formula	symmetry	theory	result
CuIO$_{6}$Sr$_{2}$	I4/m, tetragonal	r²SCAN	electric field gradient V$_{zz}$ at Sr -3.95 ×10²¹ V/m²; Sr quadrupolar asymmetry parameter η$_{Q}$ 0.00; magnitude of the Sr quadrupole coupling constant 29.1 MHz; highest Sr NQR frequency 4.85 MHz; electric field gradient V$_{zz}$ at Cu -1.13 ×10²¹ V/m²; Cu quadrupolar asymmetry parameter η$_{Q}$ 0.00
AcN$_{4}$Sr$_{2}$Ta	Pmn2$_{1}$, orthorhombic	r²SCAN	electric field gradient V$_{zz}$ at Sr -5.24 ×10²¹ V/m²; Sr quadrupolar asymmetry parameter η$_{Q}$ 0.50; magnitude of the Sr quadrupole coupling constant 38.6 MHz; highest Sr NQR frequency 6.31 MHz; electric field gradient V$_{zz}$ at Ac -13.9 ×10²¹ V/m²; Ac quadrupolar asymmetry parameter η$_{Q}$ 0.28